GGA-PBEsol predicts that Ba₅SrSO₅ in No. 8 has an enthalpy of formation of -2.49 eV per atom.
HSE predicts that Ag2TeS3 in Cc has an enthalpy of formation of -0.10 eV per atom.
HSE gives K₄ZnSb₂ in No. 166 an enthalpy of formation of -0.50 eV per atom.
SevenNet-0 (machine-learned potential) gives WPd₃ in No. 59 an enthalpy of formation of -0.09 eV per atom.
GGA-PBEsol predicts that Sn₃Si₂ in No. 44 has an enthalpy of formation of 0.11 eV per atom.
GGA-PBEsol predicts that V₈Au₂AlSiB₄ in No. 44 has an enthalpy of formation of -0.33 eV per atom.
rSCAN gives Cs₂SeTe₂ in No. 36 (remark: doubtful: it includes the strain energy of another functional's geometry) an enthalpy of formation of -0.86 eV per atom.
HSE predicts that CoPd₂Ge₇Sb in No. 1 (remark: doubtful: it includes the strain energy of another functional's geometry) has an enthalpy of formation of -0.02 eV per atom.